{"compound": "Li2PNbS6", "space_group": "R3", "system": "+2% uniaxial strain along [1-100]", "method": "PBE+D3(BJ)", "lattice constant c [Å]": 17.81, "density [g/cm³]": 2.787, "mean distance to the nearest neighbour [Å]": 2.173, "shortest distance from Li to its first shell of neighbours [Å]": 2.398, "longest distance from Li to its first shell of neighbours [Å]": 2.442, "mean transverse strain [%]": -0.465}
{"compound": "h-boron nitride", "space_group": "P63/mmc, no. 194", "system": "[11-20] axis strained uniaxially by -0.8%", "method": "rev-vdW-DF2", "lattice constant c [Å]": 6.545, "density [g/cm³]": 2.323, "mean distance to the nearest neighbour [Å]": 1.443, "shortest distance from B to its first shell of neighbours [Å]": 1.443, "longest distance from B to its first shell of neighbours [Å]": 1.449, "mean transverse strain [%]": 0.068, "experimental value": "unstrained BN (hexagonal (h-BN), P63/mmc): a = 2.504, c = 6.666 Å; unstrained BN (hexagonal, P63/mmc): density = 2.27 g/cm³ (ceramic, sintered)"}